formula; system; method; remark; Ru-Ru bond length (min) [Å]; longest Ru–Ru bond [Å]; shortest surface–adsorbate Ru–C distance [Å]; largest Ru(surface)–C(adsorbate) bond distance [Å]
clean Ru(0001); "surface Ru atom (bonded to 9 Ru, and to 2 C of the adsorbate; 0.1 Å above the adsorbate-free surface's top heavy atom) beside intact adsorbed CoCp2, surface coverage 0.99 nm⁻²"; r²SCAN+rVV10; may be in another magnetic state; 2.62; 2.73; 2.43; 2.45